Calculations on CaLa2B10O19 [#5] with r2SCAN yield a phonon cutoff frequency of 1519 1/cm, a zone-center wavenumber ν_LO of the highest longitudinal mode of 1519 1/cm, an average phonon frequency ⟨ω⟩ of 630 1/cm, a Debye temperature Θ_D based on the mean phonon frequency ⟨ω⟩ of 1209 K, a largest phonon band gap of 91 1/cm and a zero-point energy of 117.2 meV/atom.
With r2SCAN, we obtain for Mg8Pt4B [#227] a phonon cutoff frequency of 507 1/cm, an average phonon frequency ⟨ω⟩ of 203 1/cm, a Debye temperature Θ_D based on the mean phonon frequency ⟨ω⟩ of 390 K, a largest phonon band gap of 166 1/cm, a zero-point energy of 37.8 meV/atom and a c_v at 298 K of 0.298 J/g·K.
Calculations on monoclinic CoV2O6 with r2SCAN+U yield a phonon cutoff frequency of 971 1/cm, a zone-center wavenumber ν_LO of the highest longitudinal mode of 967 1/cm, an average phonon frequency ⟨ω⟩ of 402 1/cm, a Debye temperature Θ_D based on the mean phonon frequency ⟨ω⟩ of 772 K, a largest phonon band gap of 0 1/cm and a zero-point energy of 74.8 meV/atom.
With r2SCAN+U, we obtain for MnHfO3 [#148] a phonon cutoff frequency of 679 1/cm, a zone-center wavenumber ν_LO of the highest longitudinal mode of 667 1/cm, an average phonon frequency ⟨ω⟩ of 325 1/cm, a Debye temperature Θ_D based on the mean phonon frequency ⟨ω⟩ of 623 K, a largest phonon band gap of 0 1/cm and a zero-point energy of 60.4 meV/atom.
With r2SCAN, we obtain for Sr2PdHfO6 [#14] a phonon cutoff frequency of 798 1/cm, an average phonon frequency ⟨ω⟩ of 317 1/cm, a Debye temperature Θ_D based on the mean phonon frequency ⟨ω⟩ of 607 K, a largest phonon band gap of 141 1/cm, a zero-point energy of 58.9 meV/atom and a c_v at 298 K of 0.360 J/g·K.
Calculations on ordered ZnTe0.25Se0.5S0.25 [#121] with r2SCAN yield a phonon cutoff frequency of 312 1/cm, a zone-center wavenumber ν_LO of the highest longitudinal mode of 312 1/cm, an average phonon frequency ⟨ω⟩ of 160 1/cm, a Debye temperature Θ_D based on the mean phonon frequency ⟨ω⟩ of 307 K, a largest phonon band gap of 54 1/cm and a zero-point energy of 29.8 meV/atom.
Calculations on Y2CS [#166] with r2SCAN (remark: may be too low, without LO-TO splitting) yield a phonon cutoff frequency of 545 1/cm.
Calculations on C5H10N2O [#9] with r2SCAN+rVV10 yield a phonon cutoff frequency of 3375 1/cm, a zone-center wavenumber ν_LO of the highest longitudinal mode of 3375 1/cm, an average phonon frequency ⟨ω⟩ of 1243 1/cm, a Debye temperature Θ_D based on the mean phonon frequency ⟨ω⟩ of 2384 K, a largest phonon band gap of 1069 1/cm and a zero-point energy of 231.2 meV/atom.